{"compound": "decomposition of SiH2Cl2* to SiHCl2* + H* over silicon-terminated Mo3Si(110) with preadsorbed bromine (7.4 atoms/nm²)", "system": "supercell area of 1.35 nm²", "method": "RPBE//rev-vdW-DF2", "remark": "the saddle has no imaginary mode on a rigid slab; the layer rearranges into a higher form than its reference, and a lower one may exist", "transition-state energy referenced to the vapor-phase reactant [eV]": 2.37}